SiO2 molecular sieve with the ATO structure at 1 bar and 345 K, Xe/Kr mixture with 20% Xe, desorption pressure 0.02 bar / VASP (PBE-D3) / gravimetric working capacity 0.548 mmol/g